Calculated properties

At the hybrid DFT (HSE06) level, HfTe4 (space group P4/nbm, #125) shows a calculated least direct gap of 0.88 eV and a calculated band gap with spin-orbit coupling of 0.00 eV.
At the hybrid DFT (HSE06) level, Sr5As2O8 (space group Pmn21, #31) shows a calculated least direct gap of 4.29 eV and a density of 4.38 g/cm³.
At the hybrid DFT (HSE06) level, Lu2Ti2O5Se2 (space group Cmmm, #65) shows a calculated least direct gap of 1.41 eV.
According to hybrid DFT (HSE06), RhTaO4 (space group I41md, #109) has a calculated least direct gap of 2.75 eV and a calculated band gap with spin-orbit coupling of 2.72 eV.